DFT results

Compound & Space group & System & Method & Surface energy [J/m²] \\
\hline
Fe2CoNi & P4/mmm & (001) surface & r2SCAN & 2.44 \\